First-principles data

Compound, Symmetry, System, Functional, Result
orthorhombic lanthanum titanium trioxide, -, [010]–[001] shear strain: +4.5%, MACE-MPA-0 (machine-learned potential), ΔE vs. the undeformed cell 5.064 meV/atom; shearing stress (τ) 2.875 GPa
trigonal IrGe4, P3121, uniaxial strain ε = +1% along [11-20], SevenNet-l3i5 (machine-learned potential), ΔE vs. the undeformed cell 0.330 meV/atom; uniaxial stress σ (positive in tension) 0.564 GPa
monoclinic CoCu11, C2/m, (010) in-plane biaxial strain of +3%, SevenNet-0 (machine-learned potential), ΔE vs. the undeformed cell 11.84 meV/atom; mean in-plane stress σ∥ (positive = tensile) 5.357 GPa
orthorhombic strontium hafnate, Cmcm, uniaxial strain ε = +2% along [100], PET-OMAD-S (machine-learned potential), ΔE vs. the undeformed cell 2.045 meV/atom; uniaxial stress σ (positive in tension) 1.591 GPa